Computed values

crystal & system & theory & remark & thermodynamic threshold (T = 0 K) [eV] \\
\hline
gas-phase ion-pair formation e⁻ + SbMe2(OiPr) → SbMe2⁻ + OiPr⁺ (rearranged) + e⁻ & - & ωB97M-V//ωB97X-D3(BJ) & not checked against measurements & 7.73 \\
gas-phase dissociative ionization e⁻ + SbCl2(OtBu) → SbCl(OtBu) + Cl⁺ + 2 e⁻ & - & B2GP-PLYP-D3(BJ)//ωB97X-D3(BJ) & not checked against measurements & 16.36 \\
gas-phase dissociative electron attachment e⁻ + Mg(OiPr)2 → Mg(OiPr)⁻ + OiPr & - & B2GP-PLYP-D3(BJ)//ωB97X-D3(BJ) & not checked against measurements & 2.97 \\
gas-phase dissociative electron attachment e⁻ + Hf(NMe2)3(SMe) → Hf(NMe2)2(SMe)⁻ + NMe2 & - & B2GP-PLYP-D3(BJ)//ωB97X-D3(BJ) & not checked against measurements & 3.97 \\
gas-phase ion-pair formation e⁻ + CoCp(C4H6) → Co(C4H6)⁺ + Cp⁻ + e⁻ & ligand: butadiene & ωB97M-V//ωB97X-D3(BJ) & not checked against measurements & 8.20 \\
gas-phase dissociative ionization e⁻ + CoCp(chd) → Co(chd) + Cp⁺ + 2 e⁻ & chd: 1,3-cyclohexadiene & r2SCAN-D4//ωB97X-D3(BJ) & not checked against measurements; the double hybrid and the other functionals disagree; a ground state's spin is unsure & 12.72 \\
gas-phase dissociative ionization e⁻ + Sc(NMe2)3 → Sc(NMe2)2 + NMe2⁺ (rearranged) + 2 e⁻ & - & r2SCAN-D4//ωB97X-D3(BJ) & not checked against measurements & 9.49 \\
gas-phase dissociative ionization e⁻ + MnCp(CO)2(PH3) → Mn(CO)2(PH3) + Cp⁺ + 2 e⁻ & - & ωB97M-V//ωB97X-D3(BJ) & not checked against measurements; the double hybrid and the other functionals disagree & 12.76 \\
the gas-phase ion-pair formation e⁻ + Ti(OEt)2 → Ti(OEt)⁺ + OEt⁻ + e⁻ & - & CCSD(T)//ωB97X-D3(BJ) & not checked against measurements & 9.54 \\
gas-phase dissociative ionization e⁻ + Zr(NHMe)(NMe2)3 → Zr(NMe2)3 + NHMe⁺ (rearranged) + 2 e⁻ & - & r2SCAN-D4//ωB97X-D3(BJ) & not checked against measurements & 9.91 \\
gas-phase ion-pair formation e⁻ + Ir(iPr-amd)(C2H4) → Ir(iPr-amd)⁻ (rearranged) + C2H4⁺ + e⁻ & iPr-amd: N,N'-diisopropylacetamidinato & ωB97M-V//ωB97X-D3(BJ) & not checked against measurements; includes a large, rough spin-orbit shift; a ground state's spin is unsure & 12.01 \\
gas-phase ion-pair formation e⁻ + Pt(MeCp)HMe2 → PtHMe2⁺ + MeCp⁻ + e⁻ & - & ωB97M-V//ωB97X-D3(BJ) & not checked against measurements & 8.70 \\